crystal, symmetry, case, functional, remark, result
clausthalite (lead selenide), -, "Pt interstitial (Pt(i)), best-case growth conditions for incorporation, μ_Pt = -0.03 eV with the elemental standard state as zero", r2SCAN+rVV10 with HSE06 band edges, a lower state may be missing; not checked against measurements, defect formation energy at the valence band maximum (q = 0) 1.25 eV; E_form (EF at midgap) 1.25 eV
cobalt aluminide, Pm-3m, "stretched equally in all directions within (100), thickness unconstrained", DFT-r2SCAN, "run without spin, though a magnetic state lies lower at the highest stress", stored elastic energy when biaxially strained by 0.8% 1.6 meV atom⁻¹; stored elastic energy when biaxially strained by 2% 10.2 meV atom⁻¹; stored elastic energy when biaxially strained by 4% 40.2 meV atom⁻¹
molybdenum disilicide, I4/mmm, "cleavage through a sheet of O on Si sites in the (001) plane, C11b structure, 2.44 O per nm² or 1 per 4 primitive cells of the plane, neutral cell, cut between atomic planes 1.33 Å apart, with Si outermost on both sides, with O in the crystal before cleaving", DFT-r2SCAN, -, QTAIM atomic charge q(O) -1.41 e; nearest O–Si separation 1.758 angstrom; length increase ΔL perpendicular to the sheet 0.06 angstrom
perovskite BaZrO3 with 1 Ba vacancy and 1 O vacancy in 8 formula units, -, "lowest arrangement found, stress-free, space group Amm2, pseudocubic axes a ≤ b ≤ c", PBEsol on r2SCAN+rVV10 geometries, not checked against measurements, average a-axis dynamical effective charge of barium 2.64 e; average Born effective charge of Ba along the b axis 2.64 e; mean Born effective charge Z*cc of Ba 2.79 e; average a-axis dynamical effective charge of zirconium 6.05 e; average Born effective charge of Zr along the b axis 6.05 e; mean Born effective charge Z*cc of Zr 5.55 e